Calculated properties

An ordered monolayer of the amine C18H39N (R-NH2 → RNH2*, R = octadecyl) on bare NiAl(110) surface was studied in r2SCAN+rVV10 on rev-vdW-DF2 geometries (remark: this kind of calculation missed its lab check), where its optimal packing density in terms of energy per molecule, comparing 3.46 and 4.33 equals 3.46 molecules/nm².
Within HSE, a Ta substitutional on Hf (Ta_{Hf}) in ordered Hf0.5Zr0.5O2 (#7) (polar orthorhombic phase, Hf and Zr in alternate (001) planes, charge 0, spin 1/2, about C1 symmetry, nucleus: Zr with 7 O at 2.04 to 2.26 Å, 3.46 Å from the atom with the most spin) (remark: not checked against measurements) is found to have a quadrupolar coupling constant of ⁹¹Zr of 18.4 MHz and a η of 0.80.
Within one-shot HSE06 on r2SCAN+rVV10 orbitals and geometries, a free-standing Hf0.5Zr0.5O2 slab (parent phase: monoclinic P21/c, orientation: (-111), cation layers: 6) (Hf and Zr in alternate planes, bare, doped with 1 Y for Hf and 1 interstitial H per 44 Å² cell, dopants in the second cation layer) (remark: not checked against measurements; the k-mesh can miss a band edge) is found to have an ionization energy of the surface near the dopants of 7.55 eV, an ionization energy (IE) on the side opposite the dopants of 7.48 eV, an electron affinity of the surface near the dopants of 2.45 eV, an EEA at the face opposite the dopant side of 2.38 eV and a calculated bandgap (counting any surface states) of 5.10 eV.
Within HSE, a Na substitutional on Cd (Na_{Cd}) in cubic ordered Mg0.75Cd0.25Te (#215) (chemically ordered alloy) (remark: not converged with the cell's size; a lower state may be missing; a charge may not be stable; not checked against measurements) is found to have a zero-phonon line (ZPL) for electron capture at q = 0 of 2.44 eV, a relaxation energy for electron capture in charge state 0 of 0.41 eV, an avg. phonon energy (e⁻ capture at q = 0) of 23 meV, a lower bound on the Huang–Rhys factor S for electron capture in charge state 0 of 18.1, a classical activation energy for non-radiative electron capture by a centre of charge 0 of 2.51 eV and a peak emission energy Eem for electron capture at charge 0 (if radiative) of 2.03 eV.
Within DFT-LDA, Tm-doped monoclinic HfO2 (P21/c) with Tm on 6.25% of cation sites and charge-compensating vacancies on 1.56% of O sites (no applied stress, one SQS realization with cell contents Hf30Tm2O63) (remark: not checked against measurements) is found to have an energy relative to the polar orthorhombic Pca2_1 phase of -41.0 meV per formula unit.
Within ωB97M-V/SMD//B3LYP-D4, H3O⁺-mediated Ge–Si bond hydrolysis in Ge(OH)3–SiH3 (SiGe cluster model) in aqueous solution (extra explicit H2O: 3, etchant: 1 mol/L, mechanism: dissociative) (remark: this method missed its lab check; probably too high, as the hydronium must stay beside the bond) is found to have an electronic energy of the reactant complex relative to the isolated reactants of -46.5 kJ mol⁻¹, an electronic energy of the first transition state relative to the separated reactants (Ge-Si breaks and H transfer) of 170.5 kJ/mol, an electronic energy of the intermediate relative to the separated reactants (with the bond broken and nothing in its place) of 108.2 kJ/mol and an electronic energy of the product complex relative to the isolated reactants of -41.3 kJ mol⁻¹.
The band of the symmetric C-H stretch of CH3 bonded to C (3 modes per cell) at the reacting site after the step O-H* + Si(OEt)4 → O-Si(OEt)3* + EtOH on amorphous InGaZnO4 with 6.9 OH per nm² (1.2 nm² cell) was studied in GGA-PBEsol (remark: one small patch, and a learned potential made the glass; the product may have lower forms), where its mean bond distance of the stretching bonds equals 1.104 Å.
diffusion of the pair of substitutional Ag and a vacancy on Si sites along the (112)[1-10] symmetric tilt grain boundary in C11b WSi2 was studied in r²SCAN (remark: not checked against measurements), where its activation energy for migration along [11-1] equals 3.13 eV.
An Au substitutional on Be (Au_{Be}) in α-BeO was studied in DD-RSH-CAM (remark: a further charge may be stable; this method missed its lab check), where its lower end of the stable charge-state range equals -3 e.
Within RPBE+D4, C diffusion along the coincidence interface of Mo(110) with two sheets of graphene (graphene strained by -0.1% and -2.6% to fit a 16:22 surface-cell match at 6.2° rotation) (remark: the same calculation in r2SCAN missed its lab check; an idealized interface; some host atoms leave their sites in the lowest form; its electronic state is unsure; its dispersion energy is unsure) is found to have an energy difference between interstitial C and the most stable state of C there of 0.00 eV.
A C atom (bonded to H and 2 C, and to Pd of the surface) of intact adsorbed Ru(EtCp)2 on pristine Pd(111) (adsorbed at an areal density of 0.95/nm²) was studied in r2SCAN on r2SCAN+rVV10 geometries (remark: partly dissociated, with a bond stretched by over 18%), where its ground-state Bader charge of C equals -0.07 e, its Bader charge of C with the core hole (hole charge included) equals -1.11 e and its Bader electron gain ΔN of the adsorbate in response to core ionization (overestimates the transferred charge) equals 0.94.
The reaction Si3H8(g) → Si2H5* + SiH3* (dissociative adsorption; Si2H5 goes to the Si adatom and SiH3 to the Si rest atom) at an adatom and the nearest rest atom (bare Si and bare Si) on clean Si(111)-2×2 adatom model (periodic cell with a 1.54 nm² cross section) was studied in r2SCAN+rVV10, where its ZPVE correction to ΔE‡ referenced to the adsorbed reactants equals -0.01 eV, its ΔZPE‡ relative to the separated reactants equals 0.00 eV, its ZPE correction to E_ads (before reaction) equals 0.01 eV and its zero-point-energy change from the separated reactants to the product equals 0.05 eV.